formula & symmetry & functional & result \\
\hline
Ac$_2$Lu$_2$Te$_5$S & Cm & r2SCAN+D3(BJ)-ATM & mean electron effective mass 0.45 electron masses \\
cesium lead bromide CsPbBr$_3$ & Cmcm & PET-OMat-S (machine-learned potential) & formation energy -1.45 eV per atom \\